Computed values

As measured, SnO (P4/nmm) has a density of 6.45 g/cm³ (given as specific gravity). SnO [Cmce] was studied in r2SCAN+rVV10, where its cell parameter a equals 4.522 angstrom, its lattice parameter b equals 5.150 angstrom, its c lattice constant equals 12.11 angstrom, its density ρ equals 6.343 g/cm3 and its average nearest-neighbor distance equals 2.142 angstrom.

Au4In3Sn3Sb2 [R3m] (under biaxial strain of +1% in the (0001) plane, other dimensions fixed) was studied in PET-OMAD-S (machine-learned potential), where its energy difference ΔE with respect to the unstrained lattice equals 1.915 meV/atom and its mean biaxial stress (tension positive) equals 1.249 GPa.

Within AM05, PbGe2Si5 [Pmm2] (external pressure of 4 GPa) is found to have a calculated VBM–CBM gap of 0.00 eV.

Sn3P4 [P-43m] (under biaxial strain of +1.6% in the (111) plane, other dimensions fixed) was studied in r²SCAN, where its median optical excitation energy equals 3.771 eV, its energy difference ΔE with respect to the unstrained lattice equals 4.708 meV/atom and its mean biaxial stress (tension positive) equals 1.846 GPa.